{"formula": "ZnSO4 (anhydrous zinc sulfate)", "sg": "#33", "xc": "HSE", "magnetic moment per atom [Bohr magnetons per atom]": 0.00}
{"formula": "Ag7Te4", "sg": "#1", "xc": "r²SCAN+rVV10", "magnetic moment per atom [Bohr magnetons per atom]": 0.00}
{"formula": "InK3As2", "sg": "#72", "xc": "r²SCAN+rVV10", "magnetic moment per atom [Bohr magnetons per atom]": 0.00}
{"formula": "Na4P2Se6", "sg": "P-1", "xc": "r²SCAN+rVV10", "magnetic moment per atom [Bohr magnetons per atom]": 0.00}
{"formula": "KSn30TcSe32", "sg": "P1", "xc": "r²SCAN+rVV10", "magnetic moment per atom [Bohr magnetons per atom]": 0.00}
{"formula": "Li2Sr3O8", "sg": "#12", "xc": "HSE", "magnetic moment per atom [Bohr magnetons per atom]": 0.00}
{"formula": "Ni3Pt4", "sg": "R3", "xc": "r²SCAN", "magnetic moment per atom [Bohr magnetons per atom]": 0.60}
{"formula": "W24N47Cl", "sg": "P1", "xc": "r²SCAN", "magnetic moment per atom [Bohr magnetons per atom]": 0.00}
{"formula": "alpha-MoO3", "sg": "Pnma", "xc": "r²SCAN", "magnetic moment per atom [Bohr magnetons per atom]": 0.00}
{"formula": "Ac2O3 (actinium(III) oxide)", "sg": "#164", "xc": "HSE", "magnetic moment per atom [Bohr magnetons per atom]": 0.00}
{"formula": "Mg3B4", "sg": "#166", "xc": "revTPSS", "magnetic moment per atom [Bohr magnetons per atom]": 0.00}
{"formula": "Al3TeSeS", "sg": "#1", "xc": "HSEsol", "magnetic moment per atom [Bohr magnetons per atom]": 0.00}
{"formula": "Zr5CeN8", "sg": "#31", "xc": "r²SCAN", "magnetic moment per atom [Bohr magnetons per atom]": 0.00}
{"formula": "YbCl2 (ytterbium dichloride)", "sg": "#164", "xc": "HSE06+D3", "magnetic moment per atom [Bohr magnetons per atom]": 0.00}
{"formula": "VCd28Li3Se32", "sg": "#215", "xc": "r²SCAN+rVV10", "magnetic moment per atom [Bohr magnetons per atom]": 0.00}
{"formula": "Al2Ca5As6", "sg": "#55", "xc": "r²SCAN+rVV10", "magnetic moment per atom [Bohr magnetons per atom]": 0.00}
{"formula": "Bi2Al2Ru6Ti6Mg", "sg": "#119", "xc": "GGA-PBEsol", "magnetic moment per atom [Bohr magnetons per atom]": 0.00}
{"formula": "Al3MgCs4Si4", "sg": "#111", "xc": "r²SCAN", "magnetic moment per atom [Bohr magnetons per atom]": 0.00}
{"formula": "SnMn4Ca33O38", "sg": "#146", "xc": "r²SCAN+U", "remark": "the magnetic order is undecided", "magnetic moment per atom [Bohr magnetons per atom]": 0.00}
{"formula": "EuB2O4 (europium(II) metaborate)", "sg": "#56", "xc": "r²SCAN", "remark": "the magnetic order is undecided", "magnetic moment per atom [Bohr magnetons per atom]": 1.00}
{"formula": "NiZr2Si4SbTe", "sg": "#107", "xc": "r²SCAN", "magnetic moment per atom [Bohr magnetons per atom]": 0.00}
{"formula": "Co9Fe7", "sg": "#221", "xc": "r²SCAN", "magnetic moment per atom [Bohr magnetons per atom]": 2.35}
{"formula": "Ir3Ni2Th", "sg": "#191", "xc": "r²SCAN", "magnetic moment per atom [Bohr magnetons per atom]": 0.00}
{"formula": "PtBaRa", "sg": "#216", "xc": "r²SCAN+rVV10", "magnetic moment per atom [Bohr magnetons per atom]": 0.00}